DFT results

- short-circuited Mo(110)/Pca2_1-ZrO2(001)/Mo(110) heterostructure, 8 cation planes thick, bcc Mo strained to fit the film, abrupt single-domain model, polarization counted from cubic fluorite, with 1/2 N added for each outermost cation at its top interface, polarized toward the top interface, planes counted from the interface that the polarization points away from: r²SCAN+rVV10 (remark: not checked against measurements) mean cation Bader charge in cation plane 7 2.67 e, mean cation Bader charge in cation plane 8 2.43 e
- one Pt adatom at the A step of Os(0001), the step with a square microfacet: transition-state theory on r²SCAN+rVV10 (remark: this method missed its lab check on barriers) rate per path of hopping on the terrace (25 °C) 190000 s⁻¹, rate per path of hopping on the terrace (100 °C) 5e+06 s⁻¹, rate per path of hopping on the terrace (250 °C) 2.1e+08 s⁻¹, rate per path of hopping on the terrace (400 °C) 1.6e+09 s⁻¹